Calculated properties

V$_{3}$SnO$_{8}$ (No. 3), +0.75% biaxial strain in the (100) plane by MGGAC → net magnetic moment μ 0.25 μB per atom
La$_{5}$Si$_{4}$ (No. 12) by HSE06 (remark: doubtful: it includes the strain energy of another functional's geometry) → E$_{form}$ -0.76 eV/atom
Co$_{3}$Cu$_{2}$Pd$_{2}$Ni (No. 115), on the lattice of Co3Pt2Pd2Ni by v2-sregTM → DOS near E$_{F}$ (about ±0.2 eV) 0.982 states/eV per atom, spin polarization near the Fermi level -67.42 %, largest on-site spin moment 2.005 μ_B
KFeO$_{3}$ (No. 221), on the lattice of KOsO3 by rev-vdW-DF2 → net magnetic moment μ 0.87 μB per atom
Hf$_{4}$NbMoN$_{6}$ (No. 38) by rMS-RPBEl (remark: doubtful: it includes the strain energy of another functional's geometry) → E$_{form}$ -1.25 eV/atom
W$_{2}$TiVO$_{8}$ (No. 65) by HSE06 (remark: not the ground state) → E$_{form}$ -2.43 eV/atom
Sc2Se2Te (Immm), -1% biaxial strain in the (001) plane by mBJ → reciprocal of the direction-averaged inverse hole effective mass 0.278 m_0
ordered Hg$_{0.2}$Cd$_{0.8}$S (No. 82) by PBEsol → electron effective mass 0.08 m_0
Mg$_{4}$Zr$_{4}$Pd$_{7}$Pt (No. 8) by SevenNet-0 (machine-learned potential) → E$_{form}$ -0.69 eV/atom
C$_{8}$H$_{7}$BrO$_{2}$Ru (No. 2), at 6 GPa by HSEsol → calculated minimum direct band gap 3.584 eV
C$_{4}$F$_{6}$ (No. 166), +1% biaxial strain in the (0001) plane by HSE06+D3 → calculated minimum direct band gap 7.728 eV, total energy per atom referenced to zero strain -0.433 meV per atom, avg. in-plane stress (+ = tension) 0.163 GPa
Hf2TiMoO8 (C2/m, #12) by r2SCAN → DOS near E$_{F}$ (about ±0.4 eV) 0.164 states/eV per atom, spin polarization near the Fermi level 99.69 %, largest on-site spin moment 1.647 μ_B